Computed values

crystal & symmetry & case & functional & remark & log₁₀ ceq (dissolved Cl atoms per host atom, T = 100 °C) & log₁₀ ceq (dissolved Cl atoms per host atom, T = 400 °C) & log₁₀ ceq (dissolved Cl atoms per host atom, T = 800 °C) \\
\hline
trinickel silicide (Ni₃Si) & Pm3̄m & chlorine interstitial defect, p(Cl₂) = 1 bar, compound formation neglected & PBEsol on rescaled r²SCAN geometries & not checked against measurements; the small cell strains the interstitial, raising its energy & -88.3 & -50.7 & -33.1 \\